DFT results

Q: What does ωB97X-D3(BJ) give for the reactant complex of the gas-phase reaction MoO2Cl2 + C6H5OH → MoO(OC6H5)(OH)Cl2 (singlet; second reactant: a molecular model of a phenolic hydroxyl; surface modeled: an oxidised carbon mask, or a resist)?
A: The entropy at 298 K and 1 bar relative to the separated reactants is -160.9 J/(mol K) and the total Hirshfeld charge on the first reactant's atoms is -0.11 e.

Task: estimate the optB88-vdW//rev-vdW-DF2 result for CrB-type ZrAl.
Answer: harmonic enthalpy of formation at 298 K -0.471 eV/atom

Q: What does r2SCAN+rVV10 give for zinc blende GaN with As on 8.33% of the anion sites (stress-free, Ga48N44As4 cell)?
A: The mean Bader charge of Ga is 1.58 e, the mean Bader charge of N is -1.64 e and the mean Bader charge of As is -0.96 e.

Task: estimate the scalar-relativistic r2SCAN result for a pair of neutral Al and Bi atoms in vacuum (lowest state found, E_int/V_nn, with V_nn the nuclear repulsion energy) (remark: not checked against measurements).
Answer: screening function (0.25 Å apart) 0.163, screening function (0.3 Å apart) 0.126, screening function (0.35 Å apart) 0.0993, screening function (0.4 Å apart) 0.0796, screening function (0.45 Å apart) 0.0641 and screening function (0.5 Å apart) 0.0520

Task: estimate the r2SCAN+rVV10 result for the reaction SiH4(g) → SiH3* + H* (dissociative adsorption; SiH3 goes to the Al adatom and H to the Al rest atom) at an adatom and the nearest rest atom (bare Al and bare Al) on Al-adatom (2 × 2) structure of the clean AlN(0001) surface (simulation cell of area 1.00 nm²).
Answer: zero-point correction to the adsorption energy before reaction 0.04 eV

Q: What does a collision-limit estimate on r2SCAN-D4//PBE0-D3(BJ) give for the gas-phase reaction Ge(NEt2)2 → Ge(NEt2) + NEt2 (remark: not checked against measurements)?
A: The log10 of an upper bound on the high-pressure rate constant in s⁻¹ (200 °C) is -7.8, the log10 of an upper bound on the high-pressure rate constant in s⁻¹ (300 °C) is -2.9 and the log10 of an upper bound on the high-pressure rate constant in s⁻¹ (400 °C) is 0.5.

Task: estimate the rev-vdW-DF2 result for the reaction SiH2N(CH3)2* → SiHN(CH3)2* + H* on Si-terminated tetragonal MoSi2(112).
Answer: Si-H distance in the transition state (breaking bond) 1.75 Å, magnitude of the transition state's imaginary frequency (rigid slab) 537 cm-1, net Bader charge on the adsorbate in the transition state -0.40 e and zero-point correction to the forward barrier -0.10 eV

Task: estimate the r2SCAN+rVV10 result for the etch step (*O)2SiF2 + HF(g) + NH3(g) → (*O)SiF3 + *OH + NH3(g) (HF breaking the Si-O back bond, with NH3 as the proton's relay) on amorphous SiO2 with an areal fluorine density of 4.1 atoms/nm² (Si site, starting coordination 2 F (1.56, 1.58 Å) + 2 O (1.60, 1.61 Å), rupture of the 1.61 Å bond, lateral cell area 1.45 nm²) (remark: one patch of a glass that a learned potential made; one site of one small amorphous model; the surface is metastable, as it has a lower form).
Answer: length of the new Si-F bond in the product 1.57 Å and length of the new O-H bond in the product 0.96 Å

Task: estimate the DFT-PBEsol result for perovskite CaTiO3 ((001) film at +2% biaxial strain, space group Pmn21, pseudocubic axes a ≤ b) (remark: not checked against measurements).
Answer: lattice constant a 3.880 Å, lattice constant b 3.880 Å, lattice constant c 3.754 Å, volume per formula unit 56.51 Å³ and mean bond angle at the anions that join octahedra 153.7 degrees

Task: estimate the HSE06 on r2SCAN+rVV10 geometries result for antipolar orthorhombic (Pbca) HfO2 with Gd on 12.5% of the cation sites and Nb on 12.5% of the cation sites (stress-free, one quasi-random Hf24Gd4Nb4O64 cell) (remark: not checked against measurements; 4f levels left out).
Answer: calculated band gap (counting any defect levels) 4.36 eV

Task: estimate the r2SCAN-D4//ωB97X-D3(BJ) result for the gas-phase DEA channel WF5(NCO) + e⁻ → WF5 + NCO⁻ (remark: not checked against measurements).
Answer: thermochemical threshold energy at 0 K 0.70 eV

Q: What does a collision-limit estimate on ωB97M-V//PBE0-D3(BJ) give for the gas-phase reaction PH2(SH) → PH2 + SH (remark: not checked against measurements)?
A: The log10 of an upper bound on the high-pressure rate constant in s⁻¹ (200 °C) is -13.8, the log10 of an upper bound on the high-pressure rate constant in s⁻¹ (300 °C) is -8.4 and the log10 of an upper bound on the high-pressure rate constant in s⁻¹ (400 °C) is -4.6.

Task: estimate the optB88-vdW//rev-vdW-DF2 result for the reaction CCHCCHCO* → CHCCHC* + CO* on Rh(111) (remark: the same calculation in rev-vdW-DF2 missed its lab check).
Answer: activation barrier from the adsorbed reactant 0.77 eV

Task: estimate the DFT (r2SCAN) result for Ru on Si's site in 3C-SiC in F-43m.
Answer: distance from the Ru atom to its nearest neighbour, C (charge +2) 1.95 Å, displacement of the Ru atom from the lattice site (charge +2) 0.01 Å, distance from the Ru atom to its nearest neighbour, C (charge +1) 1.97 Å, displacement of the Ru atom from the lattice site (charge +1) 0.00 Å, distance from the Ru atom to its nearest neighbour, C (charge 0) 1.99 Å and displacement of the Ru atom from the lattice site (charge 0) 0.01 Å

Task: estimate the DD-PBE0 result for interstitial O in a non-crystalline In-Ga-Zn mixed oxide (In:Ga:Zn = 2:3:1 by moles of metal) (at a site where it rests at charge 0 as a peroxide ion, with O bonded to Ga at 1.93 Å, In at 2.18 Å, In at 2.41 Å, and O bonded to Ga at 2.04 Å, Ga at 2.25 Å) (remark: a learned potential made the glass; not checked against measurements, and a related check on crystals missed; one site in one model).
Answer: transition level below conduction band (0/-2) 1.62 eV and transition level above valence band (0/-2) 2.12 eV

Q: What does one-shot HSE06 on r2SCAN+rVV10 orbitals and geometries give for a polar o-phase (Pca21) HfO2 (011) film with 8 layers of metal ions and vacuum on both sides (polar axis ∥ c, 1 O removed and 1 NH put in instead at each surface of a 37 Å² cell) (remark: not checked against measurements)?
A: The energy of the crystal that it was cut from relative to the bulk monoclinic (P21/c) phase is 71.9 meV per cation.

Q: What does r2SCAN ΔSCF on r2SCAN+rVV10 geometries give for a C atom (in CH3; bonded to 3 H, and to Si of the surface) of reacted AlHMe2 (split into CH4Al (on Si) and CH3 (on Si)) on bare Si(100) slab with p(2×2) dimer buckling (adsorption density 0.85 nm⁻²) (remark: its lab check passed, but had no case like this; other products may be lower)?
A: The core-level C 1s binding energy (from the vacuum level of the adsorbate-free surface, calibrated to one measured line) is 288.88 eV.

Q: What does LAK on r2SCAN geometries give for an O atom (bonded to 4 In; 3.17 Å from the defect) (the lower in coupling of 2 such) at an O vacancy (charge +2; the missing O was bonded to 3 In; nearest metals In at 2.2 Å, In at 2.4 Å, In at 2.6 Å, In at 3.2 Å and In at 3.6 Å) in amorphous In2O3 (remark: such values missed their lab check; a learned potential made the glass)?
A: The quadrupole coupling C_Q of ¹⁷O is -3.03 MHz.

Task: estimate the DFT (r2SCAN) result for the bcc W(110) / 7 F atoms per nm² / bcc W(110) junction (listed from the bottom up, close-packed rows parallel) (remark: an idealized interface).
Answer: mean Bader charge of the interlayer's F atoms -0.75 e and shortest F-W distance 2.05 Å

Q: What does LC-ωPBE-D3(BJ)/SMD//B3LYP-D4 with no outer waters give for the aqueous conversion of [ZrCl(OH)(H2O)6]²⁺ (dodecahedral, singlet) to [ZrCl(OH)(H2O)4]²⁺ (octahedral, singlet) (liquid water as the balancing species) (remark: not checked against measurements)?
A: The standard Gibbs energy change at 25 °C is -3.2 kJ/mol.

Q: What does DFT (r2SCAN) give for an In atom (neighbours O at 2.06, 2.14, 2.15, 2.16 and 2.36 Å; nearest metal Zn at 2.99 Å; 5.03 Å from the defect) at an O vacancy (charge +1; the missing O was bonded to 4 Zn; nearest metals Zn at 1.9 Å, Zn at 2.1 Å, Zn at 2.3 Å, Zn at 3.1 Å and In at 3.5 Å) in amorphous mixed oxide of indium, gallium and zinc in the atomic proportions 1:1:4 (remark: a learned potential made the glass; this form is never the stable one in HSE06)?
A: The net s spin on the atom (in its PAW sphere) is 0.002 electrons, the net p spin on the atom (in its PAW sphere) is 0.001 electrons and the net d spin on the atom (in its PAW sphere) is 0.000 electrons.

Task: estimate the CCSD(T)//ωB97X-D3(BJ) result for the gas-phase dissociation AlH2(OtBu) → AlH(OtBu) + H (remark: not checked against measurements).
Answer: bond dissociation energy at 0 K 3.60 eV

Q: What does DFT-PBEsol give for wurtzite AlN with Mg on 8.33% of the cation sites and Ti on 8.33% of the cation sites ((0001) film at -2% biaxial strain, one quasi-random Al40Mg4Ti4N48 cell, single domain) (remark: not checked against measurements)?
A: The elastic constant C11 is 371 GPa, the elastic constant C12 is 162 GPa, the elastic constant C13 is 118 GPa, the elastic constant C33 is 341 GPa and the elastic constant C44 is 92 GPa.

Q: What does r2SCAN + a Boltzmann size-effect model give for β-LiAl in Fd-3m ((111)-oriented single crystal, current direction [10-1], completely diffuse boundary scattering at the surfaces) (remark: not checked against measurements; its bulk resistivity comes from a calculation that missed its lab check)?
A: The thin-film resistivity at 295 K (5 nm thick) is 77.2 μΩ cm, the thin-film resistivity at 295 K (10 nm thick) is 59.4 μΩ cm and the thin-film resistivity at 295 K (20 nm thick) is 49.2 μΩ cm.

Q: What does dielectric-dependent range-separated hybrid r2SCAN give for O2 on Se's site in free-standing monolayer PdSe2 (pentagonal) (remark: the same atoms are lower as another defect; a charge is only barely stable; such values missed their lab check)?
A: The transition level above valence band (+1/0) is 0.06 eV, the transition level below conduction band (+1/0) is 2.74 eV and the transition level relative to the vacuum level (+1/0) is -6.24 eV.

Task: estimate the HSE06 on r2SCAN geometries (VASP) result for substitutional Ca on the Ga site at the (111) intrinsic stacking fault in GaP in F-43m (charge state -1, relative to its bulk site on the lower-energy side of the polar fault) (remark: not checked against measurements; uncertain by about 0.005 eV from the potential step across the fault).
Answer: site energy (0.4 Å from the fault's middle towards the cation face, in hexagonal stacking) -0.178 eV and site energy (2.8 Å from the fault's middle towards the anion face, in hexagonal stacking) -0.051 eV

Task: estimate the scalar-relativistic MP2 result for a pair of neutral Y and Zr atoms in vacuum (collision: head-on, energy: CM frame, electronic state: lowest found) (remark: not checked against measurements; far from CCSD(T), as second order isn't enough).
Answer: distance of closest approach (at 10 eV) 1.646 Å

Q: What does LDA on rescaled PBEsol geometries give for a (112) slab of NiSi2 (fluorite structure, unreconstructed, vicinal to (111), terraces terminated by a complete Si-Ni-Si trilayer, third most stable edge termination in PBEsol at mid-range chemical potentials, lowest-coordinated atom 4-fold Ni, Si deficit of 1 per period relative to bulk plus terraces) (remark: not checked against measurements)?
A: The surface energy (chemical potentials midway between the pure elements' limits) is 1.71 J/m².

Task: estimate the ωB97X-D3(BJ) result for gaseous RhCp(NH3)⁺ (doublet, cation of: ammine(cyclopentadienyl)rhodium).
Answer: zero-point energy 3.365 eV

Q: What does PBEsol + Landauer transport give for Co solute at the Ir Σ5(210)[001] STGB (fcc) (solute in place of Ir, solute density per area 6.05 nm⁻²) (remark: the same calculation in r2SCAN missed its lab check on pure metals' clean boundaries; the functionals differ widely on the added resistance; what a magnetic solute adds depends strongly on the functional; may not be converged)?
A: The specific resistance added to the clean boundary's is 0.186 fΩ m², the specific resistance is 0.634 fΩ m², the mean electron reflection probability is 56.7 % and the Landauer conductance per area is 0.8944 ×10¹⁵ S/m².

Task: estimate the PBEsol on r2SCAN geometries result for C on Si's site at the stacking fault on (0001) in TaSi2 in P6222 (with a shift of 1/6[2-1-10]) (remark: not checked against measurements).
Answer: segregation energy (on the site nearest the fault plane, negative if bound) -0.132 eV and segregation energy (on the lowest site near the fault, negative if bound) -0.586 eV

Q: What does hybrid DFT (HSE06) give for an O vacancy in amorphous In-Ga-Zn oxide (In:Ga:Zn = 3:1:1) (mean over 3 sites with 2 In + 1 Ga + 1 Zn around the O site) (remark: a learned potential made the glass; not checked against measurements)?
A: The lowest single-hop barrier (charge +2, the vacancy moves) is 0.89 eV.